First-principles data

r²SCAN run on RaSnCl3F3 in No. 1 finished: ε(0) = 6.7
GGA-PBEsol run on sodium lutetium oxide NaLuO2 in No. 194, under 6 GPa pressure finished: ε(0) = 13.0
DFT-LDA run on magnesium beryllium selenide MgBe3Se4 in No. 215 finished: ε(0) = 8.0
r2SCAN+D3(BJ)-ATM run on Ca2NI in No. 194, +3% (10-10) biaxial strain finished: ε(0) = 14.9
GGA-PBEsol run on NaIrS2 in R3m (remark: doubtful) finished: ε(0) = 13.5
GGA-PBEsol run on Ba2LuPO6 in No. 225, -0.8% (001) biaxial strain finished: ε(0) = 19.9
r²SCAN run on Ca2Al4Se3S5 in No. 1 finished: ε(0) = 11.1
GGA-PBEsol run on YScIn2N4 in R-3m finished: ε(0) = 43.5
r²SCAN run on barium magnesium fluoride Ba2MgF6 in No. 139, +1.5% biaxial strain in (001), no Poisson relaxation finished: ε(0) = 15.4
r²SCAN run on Ba2Ca4SeS5 in No. 12 finished: ε(0) = 16.6
r²SCAN run on BaCdOS in P63mc finished: ε(0) = 10.9
GGA-PBEsol run on CdZn4SSe4 in I-4m2 (remark: doubtful) finished: ε(0) = 10.4
GGA-PBEsol run on alpha-V2O5, -1.5% (100) biaxial strain finished: ε(0) = 18.7 [experimental value: unstrained V2O5 (Pmmn): static permittivity = 14]
SOGGA run on magnesium aluminum selenide MgAl2Se4 in No. 82 finished: ε(0) = 8.4
r2SCAN+D3(BJ)-ATM run on indium phosphide InP in No. 136 (remark: doubtful) finished: ε(0) = 11.5 [experimental value: InP (F-43m): static permittivity = 12.4 (300 K)]
GGA-PBEsol run on MgBeSi2As4 in I-4 (remark: doubtful) finished: ε(0) = 12.7
r²SCAN run on ordered Sn0.75Ge0.25O2 in No. 115, +2% (110) biaxial strain finished: ε(0) = 15.0
GGA-PBEsol run on Be2Zn2TeSe3 in C2 finished: ε(0) = 9.6
r²SCAN run on Y2GeO5 in No. 36 finished: ε(0) = 13.5
r²SCAN run on In2Ga4AlP7 in Imm2 finished: ε(0) = 11.6
GGA-PBEsol run on indium niobium oxide InNbO4 in No. 30 finished: ε(0) = 20.8
r²SCAN run on lanthanum lutetium oxide LaLu3O6 in No. 31, +2% (100) biaxial strain finished: ε(0) = 27.6
DFT-LDA run on sodium yttrium oxide NaYO2 in No. 194 finished: ε(0) = 13.7
GGA-PBEsol run on K2AuCuSe2 in C2/m finished: ε(0) = 9.8
GGA-PBEsol run on potassium silver carbide KAgC2 in No. 123 finished: ε(0) = 5.9
GGA-PBEsol run on ScTaO4 in I41md finished: ε(0) = 40.7
r2SCAN+D3(BJ)-ATM run on rubidium yttrium chloride Rb3YCl6 in No. 148 finished: ε(0) = 5.9
GGA-PBEsol run on rubidium indium scandium sulfide Rb2InScS4 in No. 10 finished: ε(0) = 14.8
GGA-PBEsol run on BaSrBi2O2Se3 in No. 8 (remark: doubtful) finished: ε(0) = 36.9
GGA-PBEsol run on BeCu2BrCl3 in Cm finished: ε(0) = 5.8
GGA-PBEsol run on lanthanum yttrium tantalum oxide LaYTa2O8 in No. 3, -1.2% (001) biaxial strain finished: ε(0) = 16.6
r²SCAN run on RbMg4SbBi2 in No. 123, with the lattice vectors of CsMg4SbBi2 finished: ε(0) = 16.2